{"compound": "bixbyite indium oxide", "system": "gallium substitutional on indium, S6 site of the In sublattice, net charge +2, 1x10^20 defects per cm^3, ignoring scattering by free electrons and holes", "method": "PBEsol (partly with r²SCAN force constants) + T-matrix and Boltzmann transport", "remark": "the same calculation in r2SCAN missed its lab check on dopants that give free carriers; the defect's scattering is probably a little low; rough, as an atom is too loosely held to be harmonic", "lattice thermal conductivity κ_L at 300 K for a boundary mean free path of 20 nm [W/mK]": 2.93, "lattice thermal conductivity κ_L at 300 K for a boundary mean free path of 100 nm [W/mK]": 4.31, "lattice thermal conductivity κ_L at 300 K for a boundary mean free path of 1000 nm [W/mK]": 6.79}
{"compound": "ZnInGaO4", "space_group": "R3m", "system": "P on Ga's site, ordered model, charge +2, no free-carrier scattering, 1e20 defects/cm³, averaged over directions", "method": "PBEsol (partly with r²SCAN force constants) + T-matrix and Boltzmann transport", "remark": "the same calculation in r2SCAN missed its lab check on dopants that give free carriers; the defect's scattering is probably a little low; the real, disordered material conducts heat much less well", "lattice thermal conductivity κ_L at 300 K for a boundary mean free path of 20 nm [W/mK]": 4.76, "lattice thermal conductivity κ_L at 300 K for a boundary mean free path of 100 nm [W/mK]": 8.29, "lattice thermal conductivity κ_L at 300 K for a boundary mean free path of 1000 nm [W/mK]": 14.1}
{"compound": "cubic BAs", "space_group": "F-43m", "system": "P on B's site, charge +2, no free-carrier scattering, 1e20 defects/cm³", "method": "r²SCAN + T-matrix and Boltzmann transport", "remark": "this method missed its lab check on dopants that give free carriers", "lattice thermal conductivity κ_L at 300 K for a boundary mean free path of 20 nm [W/mK]": 21.2, "lattice thermal conductivity κ_L at 300 K for a boundary mean free path of 100 nm [W/mK]": 68.7, "lattice thermal conductivity κ_L at 300 K for a boundary mean free path of 1000 nm [W/mK]": 179}
{"compound": "beta-silicon nitride", "space_group": "P63/m", "system": "carbon substitutional on nitrogen, N site at Wyckoff 2c (3-fold axis), q = -1, without phonon–carrier scattering, defect density 1e20 cm⁻³, orientational average", "method": "PBEsol (partly with r²SCAN force constants) + T-matrix and Boltzmann transport", "remark": "the same calculation in r2SCAN missed its lab check on dopants that give free carriers; the defect's scattering is probably a little low; the change in the bonds probably reaches beyond the atoms calculated; this method makes the pure crystal's conductivity far too high", "lattice thermal conductivity κ_L at 300 K for a boundary mean free path of 20 nm [W/mK]": 21.9, "lattice thermal conductivity κ_L at 300 K for a boundary mean free path of 100 nm [W/mK]": 52.3, "lattice thermal conductivity κ_L at 300 K for a boundary mean free path of 1000 nm [W/mK]": 103}
{"compound": "zinc oxide", "system": "lithium substitutional on zinc, direction-averaged, q = -1, n_def = 1e20 cm⁻³, carrier-phonon scattering not included", "method": "HSE06 (partly with r²SCAN force constants) + T-matrix and Boltzmann transport", "remark": "the same calculation in r2SCAN missed its lab check on dopants that give free carriers; the defect's scattering is probably a little low", "κ_L (300 K, defect IFC perturbation only) [W/mK]": 46.8}
{"compound": "indium arsenide", "system": "phosphorus substitutional on arsenic, charge state 0, 1×10²⁰ defects per cm³", "method": "PBEsol (partly with r²SCAN force constants) + T-matrix and Boltzmann transport", "remark": "the same calculation in r2SCAN missed its lab check; the host's gap nearly or wholly closes in this functional", "lattice thermal conductivity κ_L at 300 K for a boundary mean free path of 20 nm [W/mK]": 3.05, "lattice thermal conductivity κ_L at 300 K for a boundary mean free path of 100 nm [W/mK]": 6.48, "lattice thermal conductivity κ_L at 300 K for a boundary mean free path of 1000 nm [W/mK]": 12.7}
{"compound": "baddeleyite-type hafnium oxide", "system": "hydrogen substitutional on oxygen, three-coordinate oxygen site, charge state +1, defect density 1 × 10^20 cm^-3, without electron-phonon scattering, orientationally averaged", "method": "r²SCAN + T-matrix and Boltzmann transport", "remark": "this method missed its lab check on dopants that give free carriers; the defect's scattering is probably a little low; the host's anharmonic force constants fit less well than usual", "κ_L (300 K, defect IFC perturbation only) [W/mK]": 12.0}
{"compound": "monoclinic ZrO2", "space_group": "P21/c", "system": "Mg on Zr's site, charge -2, no free-carrier scattering, 1e20 defects/cm³, averaged over directions", "method": "r²SCAN + T-matrix and Boltzmann transport", "remark": "this method missed its lab check on dopants that give free carriers; the defect's scattering is probably a little low; the host's anharmonic force constants fit less well than usual", "κ_L (300 K, defect IFC perturbation only) [W/mK]": 8.68}
{"compound": "aluminum arsenide", "system": "hafnium substitutional on aluminum, +1 charge state, 1 × 10²⁰ defects per cm³, excluding phonon scattering by free carriers", "method": "r²SCAN + T-matrix and Boltzmann transport", "remark": "this method missed its lab check on dopants that give free carriers", "lattice thermal conductivity at 300 K with defect scattering from the mass difference only [W/mK]": 33.1}
{"compound": "4H-silicon carbide", "system": "hydrogen substitutional on carbon, 4H polytype, H displaced from the quasi-cubic C site, q = +1, defect density 1e20 cm^-3, without phonon-carrier scattering, orientation-averaged", "method": "r²SCAN + T-matrix and Boltzmann transport", "remark": "this method missed its lab check on dopants that give free carriers", "lattice thermal conductivity at 300 K with defect scattering from the mass difference only [W/mK]": 410}
{"compound": "zinc-blende GaAs", "space_group": "F-43m", "system": "interstitial Al, charge +3, no free-carrier scattering", "method": "HSE06 (partly with r²SCAN force constants) + T-matrix and Boltzmann transport", "remark": "the same calculation in r2SCAN missed its lab check on dopants that give free carriers; the defect's scattering is probably a little low", "phonon thermal conductivity at 300 K and a defect density of 1 × 10¹⁷ cm⁻³ [W/mK]": 46.1, "κ_L at 300 K with 1 × 10¹⁸ defects/cm³ [W/mK]": 45.7, "lattice thermal conductivity (LTC) with 1 × 10^19 defects/cm^3 at T = 300 K [W/mK]": 41.9, "300 K lattice thermal conductivity at a defect density of 1E20 cm-3 [W/mK]": 27.5, "κ_lat(300 K) at a defect concentration of 1×10²¹ cm⁻³ [W/mK]": 13.2}
{"compound": "germanium", "system": "interstitial lithium, +1 charge state, 1 × 10²⁰ defects per cm³, excluding phonon scattering by free carriers", "method": "PBEsol (partly with r²SCAN force constants) + T-matrix and Boltzmann transport", "remark": "the same calculation in r2SCAN missed its lab check on dopants that give free carriers; the host's gap nearly or wholly closes in this functional", "κ_L (300 K, massless defect, IFC perturbation only) [W/mK]": 45.4}
{"compound": "zinc-blende GeSi", "space_group": "F-43m", "system": "interstitial Zn, ordered model, neutral, 1e20 defects/cm³", "method": "r²SCAN + T-matrix and Boltzmann transport", "remark": "this method missed its lab check; the real, disordered material conducts heat much less well", "lattice thermal conductivity κ_L at 300 K for a boundary mean free path of 20 nm [W/mK]": 7.73, "lattice thermal conductivity κ_L at 300 K for a boundary mean free path of 100 nm [W/mK]": 15.4, "lattice thermal conductivity κ_L at 300 K for a boundary mean free path of 1000 nm [W/mK]": 27.1}
{"compound": "sapphire (alumina)", "system": "gold substitutional on aluminum, charge state -2, off-center Au, free-carrier scattering neglected, defect concentration 1×10²⁰ cm⁻³, directionally averaged", "method": "r²SCAN + T-matrix and Boltzmann transport", "remark": "this method missed its lab check on dopants that give free carriers; the defect's scattering is probably a little low", "κ_L (300 K, defect IFC perturbation only) [W/mK]": 28.9}
{"compound": "gallium phosphide", "system": "hydrogen substitutional on phosphorus, q = 0, H displaced into an interstitial–vacancy-like geometry, n_def = 1 × 10²⁰ cm⁻³", "method": "HSE06 (partly with r²SCAN force constants) + T-matrix and Boltzmann transport", "remark": "the same calculation in r2SCAN missed its lab check", "lattice thermal conductivity at 300 K with defect scattering from the mass difference only [W/mK]": 98.9, "κ_L (300 K, defect IFC perturbation only) [W/mK]": 30.6}
{"compound": "C", "space_group": "Fd-3m", "system": "Ce on C's site, neutral", "method": "r²SCAN + T-matrix and Boltzmann transport", "remark": "this method missed its lab check", "phonon thermal conductivity at 300 K and a defect density of 1 × 10¹⁷ cm⁻³ [W/mK]": 2310, "κ_L at 300 K with 1 × 10¹⁸ defects/cm³ [W/mK]": 2130, "lattice thermal conductivity (LTC) with 1 × 10^19 defects/cm^3 at T = 300 K [W/mK]": 1360, "300 K lattice thermal conductivity at a defect density of 1E20 cm-3 [W/mK]": 378}
{"compound": "indium phosphide", "system": "carbon substitutional on indium, neutral, off-center C, 1 unpaired electron, defect concentration 1×10²⁰ cm⁻³", "method": "PBEsol (partly with r²SCAN force constants) + T-matrix and Boltzmann transport", "remark": "the same calculation in r2SCAN missed its lab check; leaves out scattering by the defect's spin or reorientation", "lattice thermal conductivity κ_L at 300 K for a boundary mean free path of 20 nm [W/mK]": 3.08, "lattice thermal conductivity κ_L at 300 K for a boundary mean free path of 100 nm [W/mK]": 5.93, "lattice thermal conductivity κ_L at 300 K for a boundary mean free path of 1000 nm [W/mK]": 11.0}
{"compound": "gallium antimonide", "system": "fluorine substitutional on antimony, charge-neutral defect, F relaxed from the lattice site to an interstitial-like position next to a vacancy", "method": "HSE06 (partly with r²SCAN force constants) + T-matrix and Boltzmann transport", "remark": "the same calculation in r2SCAN missed its lab check; from a small supercell, whose images affect the defect strongly", "phonon thermal conductivity at 300 K and a defect density of 1 × 10¹⁷ cm⁻³ [W/mK]": 40.6, "κ_L at 300 K with 1 × 10¹⁸ defects/cm³ [W/mK]": 39.1, "lattice thermal conductivity (LTC) with 1 × 10^19 defects/cm^3 at T = 300 K [W/mK]": 30.1, "300 K lattice thermal conductivity at a defect density of 1E20 cm-3 [W/mK]": 13.5, "κ_lat(300 K) at a defect concentration of 1×10²¹ cm⁻³ [W/mK]": 4.44}
{"compound": "BN", "space_group": "F-43m", "system": "O on N's site, charge +1, no free-carrier scattering, 1e20 defects/cm³", "method": "HSE06 (partly with r²SCAN force constants) + T-matrix and Boltzmann transport", "remark": "the same calculation in r2SCAN missed its lab check on dopants that give free carriers", "lattice thermal conductivity at 300 K with defect scattering from the mass difference only [W/mK]": 896}
{"compound": "aluminum antimonide", "system": "boron substitutional on antimony, q = -2, no scattering by free electrons or holes", "method": "PBEsol (partly with r²SCAN force constants) + T-matrix and Boltzmann transport", "remark": "the same calculation in r2SCAN missed its lab check on dopants that give free carriers; the defect's scattering is probably a little low", "phonon thermal conductivity at 300 K and a defect density of 1 × 10¹⁷ cm⁻³ [W/mK]": 40.7, "κ_L at 300 K with 1 × 10¹⁸ defects/cm³ [W/mK]": 40.1, "lattice thermal conductivity (LTC) with 1 × 10^19 defects/cm^3 at T = 300 K [W/mK]": 35.7, "300 K lattice thermal conductivity at a defect density of 1E20 cm-3 [W/mK]": 21.8, "κ_lat(300 K) at a defect concentration of 1×10²¹ cm⁻³ [W/mK]": 8.49}
{"compound": "MgO", "space_group": "Fm-3m", "system": "V on Mg's site, neutral, 3 unpaired electrons", "method": "HSE06 (partly with r²SCAN force constants) + T-matrix and Boltzmann transport", "remark": "the same calculation in r2SCAN missed its lab check; leaves out scattering by the defect's spin or reorientation", "phonon thermal conductivity at 300 K and a defect density of 1 × 10¹⁷ cm⁻³ [W/mK]": 54.9, "κ_L at 300 K with 1 × 10¹⁸ defects/cm³ [W/mK]": 54.8, "lattice thermal conductivity (LTC) with 1 × 10^19 defects/cm^3 at T = 300 K [W/mK]": 54.2, "300 K lattice thermal conductivity at a defect density of 1E20 cm-3 [W/mK]": 49.8, "κ_lat(300 K) at a defect concentration of 1×10²¹ cm⁻³ [W/mK]": 33.5}
{"compound": "wurtzite beryllium oxide", "space_group": "P63mc", "system": "phosphorus substitutional on oxygen, neutral charge state, 1 unpaired electron, defect concentration 1 × 10²⁰ cm⁻³", "method": "PBEsol (partly with r²SCAN force constants) + T-matrix and Boltzmann transport", "remark": "the same calculation in r2SCAN missed its lab check; leaves out scattering by the defect's spin or reorientation; the change in the bonds probably reaches beyond the atoms calculated; from a small supercell, whose images affect the defect strongly; rough, as an atom is too loosely held to be harmonic", "300 K lattice thermal conductivity k_⊥c [W/mK]": 117, "phonon thermal conductivity parallel to the c-axis at T = 300 K [W/mK]": 138}
{"compound": "aluminum nitride", "system": "interstitial arsenic, q = -1, without phonon-carrier scattering, orientational average", "method": "r²SCAN + T-matrix and Boltzmann transport", "remark": "this method missed its lab check on dopants that give free carriers; the defect's scattering is probably a little low; rough, as it's largely extrapolated to long waves; rough, as an atom is too loosely held to be harmonic", "κ_lat(300 K) at a defect concentration of 1×10²¹ cm⁻³ [W/mK]": 15.8}
{"compound": "gallium nitride", "system": "interstitial oxygen, defect charge +1, spin moment 1 μ_B, n_def = 1×10²⁰ cm⁻³, scattering by free carriers excluded, direction-averaged", "method": "HSE06 (partly with r²SCAN force constants) + T-matrix and Boltzmann transport", "remark": "the same calculation in r2SCAN missed its lab check on dopants that give free carriers; the defect's scattering is probably a little low; leaves out scattering by the defect's spin or reorientation; from a small supercell, whose images affect the defect strongly", "lattice thermal conductivity κ_L at 300 K for a boundary mean free path of 20 nm [W/mK]": 16.9, "lattice thermal conductivity κ_L at 300 K for a boundary mean free path of 100 nm [W/mK]": 38.3, "lattice thermal conductivity κ_L at 300 K for a boundary mean free path of 1000 nm [W/mK]": 76.7}
{"compound": "α-Ga2O3", "space_group": "R-3c", "system": "Mo on Ga's site, charge +3, no free-carrier scattering, 1e20 defects/cm³, averaged over directions", "method": "PBEsol (partly with r²SCAN force constants) + T-matrix and Boltzmann transport", "remark": "the same calculation in r2SCAN missed its lab check on dopants that give free carriers; the defect's scattering is probably a little low; the change in the bonds probably reaches beyond the atoms calculated", "lattice thermal conductivity κ_L at 300 K for a boundary mean free path of 20 nm [W/mK]": 4.91, "lattice thermal conductivity κ_L at 300 K for a boundary mean free path of 100 nm [W/mK]": 7.16, "lattice thermal conductivity κ_L at 300 K for a boundary mean free path of 1000 nm [W/mK]": 10.3}
{"compound": "zinc-blende aluminum phosphide", "space_group": "F-43m", "system": "zirconium substitutional on aluminum, q = +1, no scattering by free electrons or holes", "method": "HSE06 (partly with r²SCAN force constants) + T-matrix and Boltzmann transport", "remark": "the same calculation in r2SCAN missed its lab check on dopants that give free carriers; the defect's scattering is probably a little low; from a small supercell, whose images affect the defect strongly", "phonon thermal conductivity at 300 K and a defect density of 1 × 10¹⁷ cm⁻³ [W/mK]": 105, "κ_L at 300 K with 1 × 10¹⁸ defects/cm³ [W/mK]": 100, "lattice thermal conductivity (LTC) with 1 × 10^19 defects/cm^3 at T = 300 K [W/mK]": 81.1, "300 K lattice thermal conductivity at a defect density of 1E20 cm-3 [W/mK]": 43.3, "κ_lat(300 K) at a defect concentration of 1×10²¹ cm⁻³ [W/mK]": 15.0}
{"compound": "silicon", "system": "substitutional oxygen, spin-1/2 defect with net charge -1, off-site O in a vacancy-interstitial-type geometry, free-carrier scattering omitted", "method": "HSE06 (partly with r²SCAN force constants) + T-matrix and Boltzmann transport", "remark": "the same calculation in r2SCAN missed its lab check on dopants that give free carriers; leaves out scattering by the defect's spin or reorientation; rough, as it's largely extrapolated to long waves; from a small supercell, whose images affect the defect strongly", "κ_lat(300 K) at a defect concentration of 1×10²¹ cm⁻³ [W/mK]": 22.9}